DFT results

formula & symmetry & case & method & refractive index n at 589 nm with electron-hole interaction \\
\hline
Y2O2BrI & P4mm & +6.75% shear strain between [110] and [001] & HSE06+BSE & 2.279 \\